* BiBa8Sb3I4 in R-3m: r²SCAN+rVV10 formation energy from the elements -1.65 eV per atom
* Ni8Te in I4/mmm: r²SCAN formation energy from the elements 0.07 eV per atom
* La12Ni6Bi in Im-3: r²SCAN formation energy from the elements -0.33 eV per atom
* PdNaRbSb2 in Cmcm: r²SCAN+rVV10 formation energy from the elements -0.50 eV per atom
* PdPt2Sn6 in P-3m1: r²SCAN formation energy from the elements -0.40 eV per atom
* Zr4O in R-3: r²SCAN formation energy from the elements -1.22 eV per atom
* Sc2Rh4GeSi in Amm2: r²SCAN formation energy from the elements -0.95 eV per atom
* vanadium(III) oxyfluoride (VOF) in P2/m: r²SCAN+U formation energy from the elements -2.80 eV per atom
* MnRuRhGe in F-43m: r²SCAN formation energy from the elements -0.46 eV per atom
* Mn2Ni5Zn2 in C2/m: r²SCAN formation energy from the elements -0.17 eV per atom
* MnBa2F6 in P-3m1: r²SCAN+U formation energy from the elements -3.77 eV per atom
* K2PbVCl8 in P2/m: r²SCAN+U+rVV10 formation energy from the elements -1.54 eV per atom
* NiSnF6·6H2O in R-3: r²SCAN+U+rVV10 formation energy from the elements -1.57 eV per atom
* CrYBa2O6 in Fm-3m: r²SCAN+U formation energy from the elements -2.93 eV per atom
* PuSmK2Te4 in P2/m: r²SCAN+rVV10 formation energy from the elements -1.57 eV per atom
* Ga2Pt3PdY2 in P3m1: r²SCAN formation energy from the elements -1.09 eV per atom